Compound; Symmetry; Functional; Shortest interatomic distance [Å]
Mg4Ni3; #12; r²SCAN; 2.304